Calculated properties

Task: estimate the HISS result for N_B in h-boron nitride (net spin 1 μB at charge +1 and 0 μB at charge 0) (remark: this method missed its lab check).
Answer: ε(+1/0) − Ev 2.43 eV and Ec − ε(+1/0) 3.82 eV

Task: estimate the r²SCAN-D4//ωB97X-D3(BJ) result for the protolysis of Rh(EtCp)(CO)2 with N2H4 in the gas phase, yielding Rh(NH2NH)(CO)2 + EtCpH (EtCpH: 1-ethylcyclopentadiene) (remark: the same calculation in ωB97M-V missed its lab check on activation energies).
Answer: Δ‡H at 298 K (singlet PES, referenced to separated reactants) 88.0 kJ mol⁻¹

Task: estimate the r²SCAN+rVV10 on rescaled rev-vdW-DF2 geometries result for Br in place of one Si atom 3.4 Å below the Si/Ti-terminated TiSi(210) surface (axes b < c < a) (remark: the same calculation in rev-vdW-DF2 missed its lab check on pure metals).
Answer: Br_Si defect formation energy with chemical potentials fixed by gas-phase HBr minus ½ H2 for Br and the elemental solid for Si 3.10 eV and energy change on moving the impurity to this site from an equivalent site 5.0 Å below the surface -0.17 eV

Q: What does RPBE at r²SCAN's lattice give for the Al_La–N_O pair in hexagonal lanthanum oxide in P-3m1, No. 164 (charge -1, at a 4-fold site of O, C1 but nearly Cs symmetry, local vibrational mode: the 2nd highest of 4, mainly a stretch of O-Al) (remark: its lab check passed, but had no case like this)?
A: The ν_harm is 612 1/cm.

Q: What does r²SCAN ΔSCF on r²SCAN+rVV10 geometries give for an F atom (in F4Ta; bonded to Ta, and to Si of the surface) of reacted TaF5 (split into F4Ta (on Si) and F (on Si)) on bare NiSi(010), in the setting Pnma, whose b is the shortest axis (coverage 0.89 per nm²) (remark: its lab check passed, but had no case like this; the thin slab distorts; the surface is metastable, as it has a lower form; other products may be lower)?
A: The F 1s core-level binding energy relative to EF (calibrated against one experimental peak) is 686.39 eV.

Task: estimate the r²SCAN+rVV10 result for the ligand transfer O* + MoF6 → O-MoF5* + F*, which hands F to a top Al atom (originally bonded to 3 O) on adsorbate-free amorphous Al2O3 (1.11 nm² cell) (remark: one patch of a glass that a learned potential made).
Answer: F-Al separation at the saddle point (bond formed in the reaction) 1.69 Å, Mo-O separation at the saddle point (bond formed in the reaction) 1.84 Å, interatomic Mo-F distance in the activated complex (bond cleaved by the reaction) 2.60 Å and lower bound on the imaginary-mode wavenumber of the transition state 94 1/cm

Task: estimate the r²SCAN+rVV10//rev-vdW-DF2 result for NO on the Rh(111) surface at a hexafluoroacetylacetonate precoverage of 1.3 nm⁻² (1.57 nm² cell, hfac: hexafluoroacetylacetonate) (remark: the same calculation in rev-vdW-DF2 missed its lab check on clean surfaces; the slab's lower magnetic state isn't used; the clean surface's cell may differ in width).
Answer: ΔΔE_ads vs. clean surface (positive = weaker binding) 0.05 eV

Task: estimate the DD-PBE0 on HSE06 geometries result for Ru_Ge in alpha-germanium (at the measured lattice, charge -1, spin 1/2, about C3v symmetry, nucleus: Ge with 4 Ge at 2.44 to 2.45 Å, 7.94 Å from the atom with the most spin, mean of 3 alike) (remark: sensitive to the k-mesh).
Answer: site spin magnetisation (Voronoi-cell integration) 0.011 electrons

Task: estimate the RPBE//r²SCAN+rVV10 result for the etch step (*Ge)SiH3 + *Ge-H → *Ge + *Ge + SiH4(g) (SiH4 leaving, with a neighbour's H; once the site has reacted with 2 H2) on H-terminated Si0.5Ge0.5(100)-(2×1) with one H per dimer atom (at the Si that starts bonded to H at 1.48, H at 1.48, H at 1.49 and Ge at 2.39 Å, whose 2.39 Å bond breaks, 1.22 nm² cell) (remark: r2SCAN+rVV10 missed its lab check on desorption; may include the relief of strain in an etched pit; one random arrangement of the alloy).
Answer: ΔEr (final state: separated products) 0.05 eV and desorption energy of the gas-phase product -0.18 eV

Q: What does LDA give for the Ruddlesden-Popper phase Ba4Ti3O10 (stress-free) (remark: not checked against measurements)?
A: The ΔE with respect to 3 BaTiO3 in the perovskite structure + 1 BaO in the rock-salt structure is -416.3 meV per formula unit.

Q: What does r2SCAN give for interstitial Ge at the 90° Shockley partial in Si in Fd-3m (Burgers vector 1/6⟨112⟩, line along ⟨110⟩, glide plane (111), core structure: glide set, with the single-period reconstruction, one defect per 15.4 Å of line)?
A: The shortest interatomic distance from Ge in the bulk crystal (charge state +2) is 2.49 Å and the Lowdin charge of Ge, bulk defect in charge state +2 is 0.24 e.

Q: What does HSE06+D3(BJ)//r²SCAN+rVV10 give for a supported Cu6 cluster on low-cristobalite SiO2(101) covered with OSiMe3 at 2.4 groups/nm² and OH at 2.4 groups/nm² (lowest form found, unreacted with the surface) (remark: the same calculation in r2SCAN+rVV10 missed its lab check; may include a change of the surface itself; an atom lies within the surface; rests on an intact structure that is metastable against reacting with the surface)?
A: The energy required to break up into separate 4- and 2-atom clusters on the surface is 1.56 eV.

Task: estimate the r²SCAN+rVV10 result for the reaction B(C2H5)3(g) → B(C2H5)2* + C2H5* (dissociative adsorption; B(C2H5)2 goes to the N atom and C2H5 to the Ga atom) at two bonded surface atoms (bare Ga and bare N) on clean GaN(11-20) surface (1.14 nm² cell) (remark: charges from the smooth valence density).
Answer: q_Bader(reacting N) at the TS -1.79 e, q_Bader(reacting Ga) at the TS 1.59 e, q_Bader(reacting B) at the TS 1.94 e and q_Bader(reacting C) at the TS -0.48 e

Task: estimate the G0W0@ωB97X-D3(BJ)//ωB97X-D3(BJ) result for gaseous SbH2(NMe2) (name: (dimethylamido)dihydridoantimony).
Answer: electron binding energy of occupied level 1, numbered downward from the highest with degenerate levels taken together 8.6 eV

Task: estimate the optB88-vdW//rev-vdW-DF2 result for MoH2* → MoH* + H* on the Mo/Si-terminated (110) surface of tetragonal MoSi2 (remark: the same calculation in rev-vdW-DF2 missed its lab check).
Answer: activation energy from the adsorbed reactant 0.95 eV

Q: What does r²SCAN+rVV10 give for the reaction Si-Si + H2 → Si-H + H-Si of one molecule with one Si-Si bond in non-crystalline SiOₓ of composition x = 1.75 (Si40O70 cell) (at one 2.35 Å bond picked as typical, with the attacked Si bonded to 3 O and 1 Si, and the leaving Si to 3 O and 1 Si at angles of 105°, 112° and 116° to the bond, with the molecule beside it, before it reacts) (remark: the glass is a bond-switching model)?
A: The distance of the leaving Si from the Si under attack is 2.35 Å, the separation between the Si under attack and the incoming molecule's attacking H is 6.00 Å, the H–H separation between the attacking and transferring atoms of the molecule is 0.75 Å and the Si(leaving)–H(transferred) distance is 5.12 Å.

Task: estimate the RPBE result for CoAl in Pm-3m (in shear on (001) along [100], other stresses relaxed).
Answer: shear component of the Cauchy stress at an imposed shear strain of 21% 22.6 GPa, shear component of the Cauchy stress at an imposed shear strain of 24.5% 23.9 GPa, shear component of the Cauchy stress at an imposed shear strain of 28% 24.4 GPa and shear component of the Cauchy stress at an imposed shear strain of 31.5% 23.6 GPa

Q: What does DD-RSH-CAM give for Pd on Al's site in GaAlSb2 in P-4m2 (an ordered alloy) (remark: this charge state isn't settled)?
A: The r_min(Pd–Sb), charge state q = +1 is 2.56 Å and the off-centre displacement of the Pd atom at charge +1 is 0.18 Å.

Q: What does HSE06 give for the In_Hf–Li_i pair in monoclinic hafnium oxide (in its lowest form at each charge) (remark: the supercell may bias an open shell's anisotropy; not checked against measurements)?
A: The ε(+1/0) − E_VBM at ΔV/V = -1.5% (hydrostatic) is 0.307 eV, the ε(+1/0) − E_VBM at ΔV/V = +1.5% (hydrostatic) is 0.348 eV, the Fermi level above EV at which the stable charge state changes between +1 and 0, with -2% biaxial strain in the (001) plane is 0.337 eV, the Fermi level above EV at which the stable charge state changes between +1 and 0, with +2% biaxial strain in the (001) plane is 0.385 eV, the thermodynamic transition level ε(+1/0) relative to the valence band maximum, uniaxial stress along [100] giving -1% strain is 0.321 eV and the thermodynamic transition level ε(+1/0) relative to the valence band maximum, uniaxial stress along [100] giving +1% strain is 0.332 eV.

Task: estimate the ωB97X-D3(BJ) result for the gas-phase ligand exchange via proton transfer TaBr5 + CH3CH(CH3)OH → Ta(CH3CH(CH3)O)Br4 + HBr.
Answer: Ta–O internuclear separation for the new bond in the first-listed product 1.83 Å, MBO(Ta–O) for the new bond in the first product 1.30, Hirshfeld partial charge on the Ta atom of the first product 0.55 e, d(H–Br) of the new bond in the second product 1.42 Å and Mayer bond order between the newly bonded H and Br atoms in the second product 0.99

Task: estimate the ωB97M-V/C-PCM//B3LYP-D4 result for the aqueous oxidation of the Si-H bond of Si(OH)-H on an edge of a ten-atom cage cut from silicon and capped with H, as on a (100) face (a cluster model of silicon) by peracetic acid with HF (3 further explicit waters, etchant at 1 mol/L, its parts already together, an alternative to the lowest path found, one-step oxidation) (remark: this method missed its lab check; probably too high, as this functional overestimates saddles with a long O-O bond).
Answer: effective activation Gibbs energy at 25 °C (maximum rise above the lowest preceding minimum, reactants included) 128.9 kJ mol⁻¹

Task: estimate the HSE06 result for Na_Mg in ordered Mg0.75Cd0.25Te in P-43m, No. 215 (an ordered alloy, with the pure elements as reservoirs) (remark: a lower state may be missing; not checked against measurements).
Answer: defect formation energy E^f for a mid-gap Fermi level 0.93 eV, most stable charge state with the Fermi level at midgap -1 e, defect formation energy of the +1 charge state for EF at the valence band edge 1.54 eV and defect formation energy of the -1 charge state for EF at the valence band edge 2.30 eV

Q: What does HSE06 give for near-interface C_O plus H in an a-SiO2/a-InGaZnO4 stack (1.7 Å into the amorphous InGaZnO4 from interface 1) (remark: one site in one model)?
A: The total spin magnetic moment (q = +1) is 0.00 μ_B.

Task: estimate the PBEsol result for grain boundary diffusion of S in bcc Mo along the Σ5(310)[001] symmetric tilt boundary (remark: the same calculation in r2SCAN missed its lab check).
Answer: S interstitial/interstitialcy migration energy, [001] direction 1.23 eV and S interstitial/interstitialcy migration energy, [1-30] direction 1.23 eV